At the r2SCAN + transition-state theory level, an O vacancy in amorphous InGaZnO4 (cooled at 270 K/ps) (mean over sites) (remark: a learned potential made the glass; not checked against measurements) shows a log10(k/s⁻¹) for the lowest-barrier vacancy jump at 100 °C, q = +2 of 3.5, a log10(k/s⁻¹) for the lowest-barrier vacancy jump at 250 °C, q = +2 of 6.2 and a log10(k/s⁻¹) for the lowest-barrier vacancy jump at 400 °C, q = +2 of 7.6.